crystal & space group & case & theory & result & expt. \\
\hline
CsMnS₂ (cesium manganese sulfide) & P-1, triclinic & - & r²SCAN & mass per unit volume 3.37 g/cm^3; formation energy with respect to competing phases 48 meV/atom; cohesive energy 3.62 eV per atom & - \\
Ba₂HgGe (barium mercury germanide) & Fm-3m, cubic & - & r²SCAN & mass per unit volume 6.62 g/cm^3; formation energy with respect to competing phases 15 meV/atom; cohesive energy 2.74 eV per atom; total DOS at the Fermi energy 0.041 per eV per atom & - \\
TiBeSi & P63/mmc & - & r²SCAN & mass per unit volume 3.74 g/cm^3; formation energy with respect to competing phases -4 meV/atom; cohesive energy 4.94 eV per atom; total DOS at the Fermi energy 0.24 per eV per atom & - \\
RbNiCrF₆ (rubidium nickel chromium fluoride) & P4₂/mmc, tetragonal & - & r²SCAN & mass per unit volume 4.17 g/cm^3; formation energy with respect to competing phases 66 meV/atom; cohesive energy 4.37 eV per atom & - \\
Ac₂S₃ (actinium sulfide) & Pnma, orthorhombic & - & r²SCAN+rVV10 & mass per unit volume 6.60 g/cm^3; formation energy with respect to competing phases 9 meV/atom; cohesive energy 5.93 eV per atom & Ac2S3 (cubic Ce2S3 type, I-43d): density = 6.75 g/cm³ (X-ray density from lattice constants, X-ray diffraction) \\
LaOsBN & P4/nmm, tetragonal & - & GGA-PBE & mass per unit volume 10.31 g/cm^3; formation energy with respect to competing phases 31 meV/atom; cohesive energy 6.88 eV per atom; total DOS at the Fermi energy 0.38 per eV per atom & - \\
VCoGa₈ intermetallic & P4/nmm, tetragonal & - & r²SCAN & mass per unit volume 6.33 g/cm^3; formation energy with respect to competing phases 44 meV/atom; cohesive energy 3.35 eV per atom; total DOS at the Fermi energy 0.36 per eV per atom & - \\
CaCO₃ & P-62c, hexagonal & - & optB86b-vdW & mass per unit volume 2.65 g/cm^3; formation energy with respect to competing phases 37 meV/atom & CaCO3 (calcite, R-3c): density = 2.71 g/cm³ (at STP) \\
ScCl₃ (scandium chloride) & R-3, rhombohedral & spin-unpolarized & r²SCAN+rVV10 & mass per unit volume 2.46 g/cm^3; cohesive energy 4.55 eV per atom & ScCl3 (D0_5 type, R-3): density = 2.39 g/cm³; ScCl3 (R-3): cohesive energy = 4.45 eV per atom (heats of formation) \\
CrNiRh & Imma & - & r²SCAN & mass per unit volume 9.45 g/cm^3; formation energy with respect to competing phases 38 meV/atom; cohesive energy 4.59 eV per atom; total DOS at the Fermi energy 1.05 per eV per atom & - \\
KPtBi intermetallic & P2₁3, cubic & - & r²SCAN & mass per unit volume 7.62 g/cm^3; cohesive energy 3.31 eV per atom; total DOS at the Fermi energy 0.22 per eV per atom & - \\
AuAlSe₂ (gold aluminum selenide) & I-42d, tetragonal & - & GGA-PBE & mass per unit volume 6.36 g/cm^3; formation energy with respect to competing phases 92 meV/atom; cohesive energy 3.41 eV per atom; total DOS at the Fermi energy 0.00 per eV per atom & - \\